Simulation summary

AgScLa2 (#99) / DFT-PBEsol / bulk modulus 37 GPa
cobalt ditelluride (CoTe2) (#12) / DFT-PBEsol / density of states N(E) averaged over approximately EF ± 0.2 eV 0.438 states/eV per atom
Ce2O2S (#164), (11-20) slab, 3.9 Å film / DFT-PBEsol / work function 2.18 eV
In4Ti5 (#139), (110) slab, 14.3 Å film / DFT (r2SCAN) / work function 4.51 eV
IrRuLa4 (#65), (100) slab, 4.7 Å film / r2SCAN+SOC (remark: doubtful) / density of states N(E) averaged over approximately EF ± 0.2 eV 1.059 states/eV per atom
Pd3C (#167) / BEEF-vdW / density of states N(E) averaged over approximately EF ± 0.4 eV 0.405 states/eV per atom
PuOsB4 (Cmmm), Co substituting for Os, 1 in 4 / DFT-PBEsol (remark: not the ground state) / ΔE_sub -0.07 eV
Sn2AgZr (#123) / MS-PBEl / theoretical electronic band gap 0.00 eV
beta-MoSi2 (P6222) / DFT-PBEsol (remark: doubtful: the gap is so narrow that the bands may be crossed or inverted) / theoretical electronic band gap 0.03 eV
manganese ditelluride (MnTe2) (#164), 2D sheet, 1 layer / hybrid DFT (HSE06) / work function 4.98 eV
Nb3TiC2N2 (#139), (100) slab, 6.6 Å film / DFT (r2SCAN) / surface energy 1.50 J/m2
AuSn5Sb4 (I4/mmm) / r2SCAN+SOC (remark: doubtful: it includes the strain energy of another functional's geometry) / formation energy from the elements 0.03 eV atom⁻¹
PtLa2Ba (#166) / PET-MAD-S 1.6 (machine-learned potential) / arithmetic mean of the Voigt and Reuss shear moduli 7.78 GPa / Young's modulus (Voigt–Reuss–Hill average) 20.70 GPa / single-crystal elastic constant C11 42.52 GPa / single-crystal elastic constant C12 17.95 GPa / single-crystal elastic constant C13 11.36 GPa / single-crystal elastic constant C33 25.54 GPa
β-iron disilicide, substitutional Ti on the Fe site (site 2 of 2), 1 in 8 / AM05 / theoretical ε(lowest unoccupied) − ε(highest occupied) 0.000 eV
Al2InNiIr2Ti3 (#38) / DFT (r2SCAN) / atomic volume 15.3 Å³ per atom
Ti4CuSi4 (C2/m), neutral Ti interstitial, 27-atom cell / DFT (r2SCAN) / largest atomic shift in the host crystal 1.096 Å